* Pca2₁ Hf₀.₅Zr₀.₅O₂ with 18.8% Tb on cation sites, compensated by vacancies on 4.69% of O sites, fully relaxed, single Hf₁₃Zr₁₃Tb₆O₆₁ SQS: PBEsol (remark: not checked against measurements; the polar phase is strongly distorted; a more distorted form of the stress-free polar phase is lower) Hill bulk modulus 190 GPa, Hill shear modulus 76 GPa
* orthorhombic Pca2_1 HfO₂:Mg (3.12% of cation sites) with compensating vacancies on 1.56% and additional uncompensated vacancies on 1.56% of the O sites, fully relaxed, single Hf₃₁MgO₆₂ SQS: r²SCAN+rVV10 (remark: not checked against measurements) Hill bulk modulus 219 GPa, Hill shear modulus 111 GPa
* HfO₂ in the tetragonal P42/nmc phase with 9.38% gallium and 9.38% vanadium substitution on the cation sublattice, fully relaxed, single Hf₂₆Ga₃V₃O₆₄ SQS: r²SCAN+rVV10 (remark: not checked against measurements; the tetragonal cell is distorted, and is tetragonal only on average) Hill bulk modulus 143 GPa, Hill shear modulus 56 GPa
* polar orthorhombic (Pca21) Hf0.5Zr0.5O2 with Mg on 3.12% of the cation sites and Ta on 6.25% of the cation sites, stress-free, one quasi-random Zr15Hf14Ta2MgO64 cell: LDA (remark: not checked against measurements) Hill bulk modulus 226 GPa, Hill shear modulus 112 GPa
* polar orthorhombic (Pca21) HfO2 with Ag on 6.25% of the cation sites and compensating vacancies on 4.69% of the O sites, stress-free, one quasi-random Hf30Ag2O61 cell: PBEsol (remark: not checked against measurements; uncertain, as one strain is very soft) Hill bulk modulus 198 GPa, Hill shear modulus 83 GPa